Relaxed structures from a DFT study of an Al vacancy near the interface of pseudomorphic Al0.5Ga0.5N on GaN(0001)

They can include metastable forms and reference structures, such as a clean host or a free molecule. Learned potentials proposed many of the starting structures, and made any amorphous part.

A periodic cell (Al79Ga240N320, charge +1), relaxed in HSE06:
639
Lattice="12.7344 11.0283 0 -12.7344 11.0283 0 0 0 25.6158" pbc="T T T"
N 0.001 1.839 0.726
N -4.778 4.594 0.68
N -1.591 4.596 0.725
N 1.589 4.594 0.682
N 4.777 4.596 0.729
N -6.37 7.351 0.681
N -3.183 7.353 0.726
N -0.003 7.351 0.682
N 3.185 7.354 0.728
N 6.364 7.351 0.684
N -11.141 10.111 0.726
N -7.962 10.108 0.682
N -4.774 10.111 0.727
N -1.595 10.108 0.682
N 1.593 10.111 0.726
N 4.772 10.109 0.682
N 7.96 10.111 0.727
N 11.14 10.109 0.682
N -9.554 12.865 0.683
N -6.366 12.868 0.729
N -3.187 12.866 0.684
N 0.001 12.868 0.728
N 3.181 12.865 0.681
N 6.368 12.868 0.725
N 9.548 12.866 0.681
N -4.778 15.623 0.685
N -1.591 15.625 0.728
N 1.589 15.622 0.682
N 4.777 15.625 0.725
N -3.183 18.382 0.728
N -0.003 18.38 0.683
N 3.185 18.382 0.726
Ga -3.19 3.674 1.333
Ga 0.004 3.679 1.347
Ga 3.177 3.674 1.335
Ga -4.781 6.43 1.333
Ga -1.588 6.436 1.347
Ga 1.585 6.431 1.334
Ga 4.779 6.437 1.349
Ga -9.547 9.193 1.348
Ga -6.373 9.187 1.334
Ga -3.179 9.193 1.347
Ga -0.006 9.187 1.334
Ga 3.188 9.194 1.348
Ga 6.361 9.188 1.335
Ga 9.555 9.194 1.348
Ga -7.965 11.944 1.335
Ga -1.597 11.944 1.335
Ga 4.77 11.945 1.334
Ga 11.137 11.945 1.334
Ga -11.139 11.95 1.348
Ga -4.771 11.95 1.349
Ga 1.596 11.95 1.347
Ga 7.963 11.951 1.347
Ga -3.189 14.702 1.336
Ga 0.005 14.708 1.348
Ga 3.178 14.702 1.334
Ga 6.371 14.708 1.347
Ga -4.781 17.459 1.336
Ga -1.587 17.465 1.349
Ga 1.587 17.459 1.334
Ga 4.78 17.464 1.347
Ga -0.006 20.216 1.334
Ga -6.363 14.707 1.35
N -3.186 3.675 3.294
N 0.001 3.678 3.303
N 3.181 3.675 3.296
N -4.778 6.432 3.294
N -1.591 6.434 3.302
N 1.589 6.432 3.295
N 4.776 6.435 3.305
N -9.55 9.192 3.303
N -6.37 9.189 3.295
N -3.182 9.191 3.303
N -0.003 9.189 3.295
N 3.185 9.192 3.303
N 6.364 9.19 3.296
N 9.552 9.192 3.304
N -11.142 11.949 3.303
N -7.962 11.946 3.296
N -4.774 11.948 3.305
N -1.594 11.946 3.296
N 1.593 11.949 3.303
N 4.773 11.947 3.294
N 7.96 11.949 3.302
N 11.14 11.947 3.294
N -6.366 14.706 3.306
N -3.186 14.704 3.298
N 0.001 14.706 3.304
N 3.181 14.704 3.294
N 6.368 14.706 3.302
N -4.778 17.461 3.298
N -1.591 17.463 3.305
N 1.59 17.461 3.294
N 4.777 17.463 3.302
N -0.002 20.218 3.295
Ga -0.002 1.838 3.929
Ga -4.775 4.596 3.931
Ga -1.594 4.595 3.928
Ga 1.591 4.596 3.932
Ga 4.773 4.595 3.929
Ga -6.367 7.352 3.932
Ga -3.186 7.351 3.928
Ga -0.001 7.353 3.932
Ga 3.18 7.353 3.928
Ga 6.367 7.354 3.933
Ga -11.144 10.109 3.929
Ga -7.959 10.109 3.932
Ga -4.777 10.107 3.928
Ga -1.592 10.109 3.932
Ga 1.59 10.109 3.929
Ga 4.775 10.111 3.931
Ga 7.957 10.111 3.928
Ga 11.143 10.111 3.931
Ga -9.551 12.867 3.932
Ga -6.369 12.866 3.93
Ga -3.183 12.867 3.933
Ga -0.001 12.866 3.928
Ga 3.184 12.867 3.932
Ga 6.365 12.867 3.928
Ga 9.551 12.868 3.932
Ga -4.775 15.624 3.934
Ga -1.593 15.623 3.929
Ga 1.593 15.625 3.931
Ga 4.774 15.623 3.928
Ga -3.185 18.381 3.929
Ga 0.002 18.382 3.931
Ga 3.183 18.38 3.928
N -0.001 1.839 5.889
N -4.776 4.595 5.89
N -1.593 4.595 5.888
N 1.59 4.596 5.89
N 4.774 4.595 5.891
N -6.368 7.352 5.89
N -3.185 7.351 5.888
N -0.001 7.352 5.89
N 3.181 7.353 5.888
N 6.367 7.354 5.893
N -11.143 10.11 5.889
N -7.959 10.108 5.891
N -4.777 10.107 5.888
N -1.593 10.108 5.89
N 1.59 10.11 5.889
N 4.774 10.111 5.89
N 7.958 10.111 5.888
N 11.143 10.111 5.89
N -9.552 12.866 5.89
N -6.369 12.866 5.892
N -3.183 12.867 5.893
N 0 12.866 5.888
N 3.183 12.867 5.89
N 6.366 12.867 5.888
N 9.55 12.867 5.89
N -4.776 15.624 5.896
N -1.592 15.623 5.891
N 1.592 15.624 5.89
N 4.775 15.623 5.888
N -3.185 18.382 5.891
N 0.001 18.382 5.889
N 3.183 18.38 5.888
Ga -3.185 3.677 6.521
Ga -0.002 3.676 6.52
Ga 3.18 3.675 6.518
Ga -4.776 6.433 6.521
Ga -1.594 6.433 6.52
Ga 1.59 6.434 6.52
Ga 4.771 6.435 6.515
Ga -9.552 9.19 6.52
Ga -6.368 9.189 6.52
Ga -3.185 9.188 6.52
Ga 0 9.19 6.52
Ga 3.181 9.191 6.52
Ga 6.366 9.195 6.518
Ga 9.55 9.194 6.518
Ga -11.145 11.947 6.521
Ga -7.962 11.946 6.519
Ga -4.777 11.944 6.515
Ga -1.59 11.945 6.518
Ga 1.591 11.947 6.52
Ga 4.775 11.949 6.52
Ga 7.958 11.949 6.52
Ga 11.142 11.949 6.52
Ga -6.369 14.704 6.52
Ga -3.183 14.704 6.52
Ga 0.002 14.703 6.517
Ga 3.184 14.705 6.52
Ga 6.366 14.705 6.52
Ga -4.776 17.464 6.52
Ga -1.59 17.463 6.515
Ga 1.593 17.462 6.52
Ga 4.775 17.461 6.52
Ga 0 20.22 6.52
N -3.185 3.677 8.479
N -0.002 3.676 8.482
N 3.179 3.675 8.478
N -4.776 6.433 8.479
N -1.594 6.432 8.482
N 1.59 6.434 8.48
N 4.77 6.436 8.477
N -9.553 9.189 8.482
N -6.368 9.189 8.48
N -3.185 9.188 8.482
N 0 9.189 8.479
N 3.182 9.191 8.482
N 6.366 9.196 8.477
N 9.55 9.196 8.479
N -11.144 11.948 8.483
N -7.963 11.945 8.478
N -4.776 11.942 8.477
N -1.589 11.944 8.478
N 1.591 11.947 8.482
N 4.774 11.95 8.479
N 7.958 11.949 8.482
N 11.142 11.95 8.479
N -6.368 14.704 8.49
N -3.183 14.704 8.486
N 0.003 14.703 8.479
N 3.184 14.705 8.479
N 6.366 14.705 8.482
N -4.776 17.463 8.486
N -1.589 17.464 8.476
N 1.592 17.462 8.479
N 4.774 17.461 8.482
N 0 20.22 8.48
Ga -0.002 1.839 9.113
Ga -4.775 4.595 9.111
Ga -1.595 4.594 9.113
Ga 1.588 4.596 9.109
Ga 4.764 4.599 9.1
Ga -3.186 7.349 9.113
Ga -6.367 7.351 9.11
Ga -0.002 7.352 9.11
Ga 3.177 7.354 9.112
Ga 6.359 7.36 9.097
Ga -11.144 10.11 9.113
Ga -7.96 10.106 9.109
Ga -4.777 10.103 9.112
Ga -1.591 10.106 9.108
Ga 1.589 10.109 9.113
Ga 4.773 10.114 9.108
Ga 7.957 10.112 9.111
Ga 11.145 10.114 9.109
Ga -9.552 12.866 9.11
Ga -6.37 12.856 9.1
Ga -3.182 12.857 9.097
Ga -0.001 12.865 9.111
Ga 3.184 12.868 9.11
Ga 6.365 12.867 9.113
Ga 9.551 12.869 9.111
Ga -4.774 15.625 9.099
Ga -1.584 15.627 9.099
Ga 1.596 15.625 9.108
Ga 4.775 15.623 9.113
Ga -3.178 18.387 9.099
Ga 0.005 18.384 9.108
Ga 3.183 18.379 9.113
N -0.002 1.838 11.075
N -4.775 4.596 11.069
N -1.597 4.593 11.075
N 1.59 4.597 11.069
N 4.764 4.601 11.063
N -3.188 7.348 11.075
N -6.366 7.351 11.07
N -0.001 7.352 11.069
N 3.177 7.353 11.076
N 6.358 7.36 11.057
N -11.144 10.109 11.075
N -7.958 10.107 11.069
N -4.779 10.104 11.076
N -1.591 10.105 11.068
N 1.586 10.109 11.075
N 4.772 10.115 11.068
N 7.955 10.108 11.076
N 11.147 10.114 11.068
N -9.547 12.869 11.072
N -6.368 12.855 11.063
N -3.183 12.856 11.057
N -0.005 12.865 11.076
N 3.183 12.869 11.069
N 6.363 12.865 11.075
N 9.552 12.868 11.07
N -4.772 15.627 11.094
N -1.586 15.629 11.062
N 1.596 15.626 11.068
N 4.773 15.622 11.075
N -3.177 18.386 11.062
N 0.005 18.385 11.07
N 3.182 18.378 11.075
Ga -6.374 14.701 11.642
Ga -3.188 3.675 11.711
Ga -0.003 3.678 11.699
Ga 3.174 3.676 11.706
Ga -4.779 6.429 11.711
Ga -1.593 6.432 11.7
Ga 1.585 6.432 11.709
Ga 4.771 6.439 11.693
Ga -9.551 9.189 11.699
Ga -6.371 9.184 11.71
Ga -3.182 9.185 11.699
Ga -0.003 9.185 11.71
Ga 3.181 9.195 11.699
Ga 6.359 9.198 11.705
Ga 9.555 9.2 11.694
Ga -11.143 11.949 11.7
Ga -7.964 11.939 11.706
Ga -4.773 11.941 11.693
Ga -1.592 11.937 11.705
Ga 1.593 11.949 11.7
Ga 4.77 11.951 11.71
Ga 7.959 11.952 11.7
Ga 11.14 11.95 11.71
Ga -3.174 14.697 11.656
Ga 0.009 14.706 11.694
Ga 3.183 14.704 11.71
Ga 6.369 14.706 11.7
Ga -4.778 17.475 11.656
Ga -1.585 17.467 11.69
Ga 1.592 17.461 11.71
Ga 4.777 17.461 11.7
Ga -0.001 20.221 11.71
N -2.935 14.524 13.588
N -6.602 14.569 13.569
N -4.808 17.769 13.588
N -3.217 3.66 13.68
N 0.022 3.695 13.656
N 3.129 3.658 13.679
N -4.807 6.414 13.681
N -1.563 6.448 13.657
N 1.557 6.415 13.681
N 4.794 6.459 13.659
N -9.525 9.201 13.656
N -6.4 9.166 13.681
N -3.152 9.2 13.658
N -0.026 9.163 13.68
N 3.21 9.213 13.657
N 6.321 9.205 13.678
N 9.59 9.235 13.653
N -8.002 11.908 13.68
N -1.604 11.9 13.678
N 4.741 11.941 13.679
N 11.114 11.939 13.68
N -11.115 11.965 13.657
N -4.745 11.95 13.659
N 1.624 11.965 13.657
N 7.988 11.971 13.657
N 0.056 14.718 13.653
N 3.159 14.689 13.679
N 6.398 14.723 13.656
N 1.563 17.444 13.68
N -1.552 17.486 13.655
N 4.805 17.478 13.657
N -0.029 20.206 13.681
Ga 0.002 1.844 14.276
Al -4.778 4.594 14.263
Ga -1.596 4.596 14.276
Al 1.57 4.597 14.264
Ga 4.709 4.633 14.302
Al -6.369 7.344 14.263
Ga -3.183 7.345 14.277
Al -0.006 7.346 14.263
Ga 3.164 7.366 14.278
Al 6.293 7.412 14.288
Ga -11.139 10.112 14.276
Al -7.968 10.089 14.264
Ga -4.775 10.084 14.279
Al -1.585 10.083 14.264
Ga 1.589 10.113 14.277
Al 4.758 10.132 14.264
Ga 7.959 10.124 14.276
Al 11.152 10.127 14.263
Ga -6.369 12.79 14.302
Al -3.171 12.773 14.288
Al -9.558 12.862 14.263
Ga 0.009 12.862 14.276
Al 3.181 12.872 14.263
Ga 6.368 12.873 14.276
Al 9.549 12.87 14.262
Al 1.609 15.626 14.264
Ga 4.782 15.625 14.276
Ga -1.521 15.657 14.297
Ga -3.12 18.428 14.297
Al 0.014 18.39 14.263
Ga 3.188 18.378 14.277
N 0.028 1.857 16.235
N -4.809 4.576 16.159
N -1.567 4.611 16.235
N 1.553 4.578 16.16
N 4.79 4.615 16.242
N -6.401 7.332 16.16
N -0.035 7.331 16.16
N 6.323 7.341 16.168
N -3.157 7.367 16.235
N 3.209 7.37 16.236
N -11.114 10.126 16.235
N -7.994 10.084 16.16
N -4.748 10.123 16.236
N -1.625 10.084 16.16
N 1.617 10.126 16.235
N 4.737 10.096 16.16
N 7.986 10.127 16.235
N 11.113 10.095 16.159
N -9.585 12.847 16.16
N -3.217 12.835 16.168
N 9.517 12.848 16.159
N -6.343 12.87 16.242
N 0.027 12.883 16.235
N 3.148 12.85 16.16
N 6.394 12.884 16.235
N -1.553 15.644 16.24
N 1.562 15.606 16.159
N 4.804 15.64 16.235
N -3.147 18.406 16.239
N -0.033 18.363 16.159
N 3.211 18.395 16.235
N -4.809 15.605 16.426
Ga -3.196 3.672 16.806
Al -0.002 3.679 16.803
Ga 3.152 3.665 16.813
Ga -4.786 6.425 16.806
Al -1.589 6.434 16.802
Ga 1.577 6.428 16.809
Al 4.77 6.441 16.818
Al -9.549 9.189 16.803
Ga -6.379 9.178 16.809
Al -3.179 9.187 16.804
Ga -0.008 9.18 16.808
Al 3.184 9.197 16.804
Ga 6.351 9.205 16.814
Al 9.56 9.21 16.807
Al -11.142 11.949 16.802
Ga -7.984 11.926 16.813
Al -4.772 11.939 16.818
Ga -1.589 11.927 16.814
Al 1.598 11.95 16.802
Ga 4.763 11.949 16.807
Ga 11.133 11.948 16.807
Al 7.963 11.956 16.801
Al -6.425 14.672 16.825
Ga -3.141 14.669 16.819
Al 0.02 14.704 16.807
Ga 3.178 14.7 16.807
Al 6.372 14.708 16.801
Ga -4.785 17.518 16.818
Al -1.579 17.47 16.816
Ga 1.585 17.457 16.808
Al 4.78 17.463 16.802
Ga -0.008 20.216 16.808
N 0.032 3.696 18.695
N -1.559 6.453 18.695
N 4.807 6.454 18.703
N -9.519 9.209 18.695
N -3.151 9.209 18.696
N 3.216 9.211 18.696
N 9.584 9.213 18.697
N -11.11 11.967 18.695
N -4.743 11.965 18.703
N 1.624 11.967 18.695
N 7.992 11.967 18.694
N -6.344 14.718 18.707
N 0.035 14.724 18.697
N 6.4 14.724 18.694
N -1.558 17.482 18.702
N 4.808 17.481 18.695
N -3.217 3.658 18.764
N 3.148 3.657 18.767
N -4.808 6.415 18.764
N 1.559 6.415 18.766
N -6.4 9.171 18.765
N -0.032 9.171 18.765
N 6.333 9.175 18.767
N -7.994 11.926 18.767
N -1.623 11.926 18.767
N 4.742 11.931 18.764
N 11.11 11.93 18.764
N -3.208 14.682 18.773
N 3.151 14.687 18.764
N 1.559 17.443 18.765
N -4.808 17.453 18.773
N -0.033 20.201 18.764
Ga 0.007 1.844 19.337
Al -4.782 4.592 19.335
Ga -1.586 4.6 19.337
Al 1.58 4.592 19.339
Ga 4.772 4.604 19.349
Al -6.374 7.347 19.336
Al -0.009 7.348 19.337
Ga -3.177 7.355 19.337
Ga 3.185 7.361 19.342
Al 6.354 7.356 19.345
Ga -11.135 10.114 19.338
Al -7.967 10.101 19.339
Ga -4.768 10.107 19.342
Al -1.598 10.102 19.339
Ga 1.598 10.115 19.338
Al 4.766 10.11 19.338
Ga 7.966 10.118 19.34
Al 11.138 10.109 19.337
Al -9.561 12.861 19.34
Ga -6.362 12.859 19.349
Al -3.188 12.854 19.345
Ga 0.01 12.87 19.341
Al 3.177 12.864 19.336
Ga 6.374 12.873 19.336
Al 9.544 12.864 19.335
Al -4.782 15.62 19.334
Ga -1.576 15.631 19.347
Al 1.588 15.621 19.338
Ga 4.784 15.628 19.336
Ga -3.17 18.393 19.347
Al -0.003 18.38 19.34
Ga 3.192 18.384 19.337
N -4.811 4.575 21.226
N 1.556 4.575 21.228
N -6.403 7.332 21.226
N -0.036 7.332 21.227
N 6.331 7.333 21.231
N -7.995 10.089 21.228
N -1.628 10.089 21.228
N 4.739 10.09 21.228
N 11.107 10.089 21.227
N -9.587 12.846 21.229
N -3.219 12.845 21.232
N 3.147 12.846 21.227
N 9.515 12.846 21.226
N -4.811 15.604 21.224
N 1.556 15.603 21.228
N -0.036 18.361 21.229
N 0.03 1.856 21.296
N -1.563 4.613 21.295
N 4.803 4.613 21.302
N -3.154 7.37 21.296
N 3.212 7.37 21.299
N -11.113 10.127 21.296
N -4.746 10.126 21.299
N 1.621 10.127 21.296
N 7.988 10.127 21.297
N -6.338 12.883 21.302
N 0.029 12.884 21.298
N 6.396 12.884 21.295
N -1.562 15.641 21.301
N 4.805 15.641 21.295
N -3.154 18.399 21.3
N 3.213 18.398 21.296
Ga -3.195 3.671 21.866
Al 0.003 3.679 21.868
Ga 3.17 3.669 21.871
Ga -4.787 6.427 21.866
Al -1.588 6.436 21.868
Ga 1.579 6.427 21.869
Al 4.778 6.438 21.873
Al -9.547 9.193 21.869
Ga -6.379 9.183 21.868
Al -3.179 9.192 21.869
Ga -0.011 9.184 21.868
Al 3.187 9.195 21.87
Ga 6.356 9.187 21.87
Al 9.556 9.196 21.871
Ga -7.972 11.94 21.871
Al -4.771 11.948 21.873
Ga -1.601 11.94 21.87
Ga 4.764 11.943 21.867
Ga 11.131 11.943 21.867
Al -11.139 11.95 21.869
Al 1.597 11.951 21.869
Al 7.963 11.952 21.868
Al -6.363 14.708 21.871
Ga -3.195 14.699 21.87
Al 0.006 14.707 21.871
Ga 3.173 14.699 21.867
Al 6.372 14.708 21.867
Ga -4.787 17.456 21.87
Al -1.586 17.466 21.872
Ga 1.582 17.456 21.868
Al 4.78 17.464 21.867
Ga -0.011 20.214 21.868
N -3.218 3.657 23.822
N 0.034 3.697 23.761
N 3.149 3.657 23.826
N -4.81 6.414 23.823
N 1.557 6.414 23.825
N -1.558 6.454 23.761
N 4.81 6.454 23.764
N -9.517 9.211 23.762
N -6.402 9.171 23.824
N -3.149 9.211 23.762
N -0.035 9.171 23.824
N 3.218 9.211 23.762
N 6.333 9.171 23.825
N 9.585 9.211 23.763
N -7.994 11.928 23.826
N -1.626 11.928 23.826
N 4.741 11.928 23.823
N 11.108 11.928 23.823
N -11.108 11.968 23.762
N -4.741 11.968 23.764
N 1.626 11.968 23.762
N 7.993 11.968 23.761
N -6.332 14.725 23.763
N -3.219 14.685 23.825
N 0.034 14.725 23.763
N 3.149 14.685 23.823
N 6.401 14.725 23.76
N -4.81 17.442 23.825
N 1.557 17.442 23.824
N -1.558 17.482 23.764
N 4.81 17.482 23.761
N -0.035 20.199 23.824
Ga 0.004 1.842 24.391
Al -4.78 4.593 24.398
Ga -1.588 4.598 24.39
Al 1.586 4.593 24.401
Ga 4.78 4.599 24.394
Al -6.372 7.35 24.399
Ga -3.179 7.355 24.391
Al -0.005 7.35 24.4
Ga 3.187 7.356 24.393
Al 6.363 7.351 24.402
Ga -11.138 10.113 24.392
Al -7.964 10.107 24.401
Ga -4.771 10.112 24.393
Al -1.596 10.107 24.401
Ga 1.596 10.113 24.392
Al 4.771 10.108 24.4
Ga 7.964 10.114 24.392
Al 11.138 10.108 24.4
Al -9.556 12.864 24.402
Ga -6.363 12.87 24.394
Al -3.188 12.864 24.402
Ga 0.005 12.869 24.393
Al 3.179 12.865 24.399
Ga 6.372 12.87 24.39
Al 9.546 12.865 24.399
Al -4.78 15.622 24.403
Ga -1.587 15.627 24.394
Al 1.588 15.622 24.4
Ga 4.78 15.627 24.39
Ga -3.179 18.384 24.393
Al -0.004 18.379 24.401
Ga 3.189 18.384 24.391
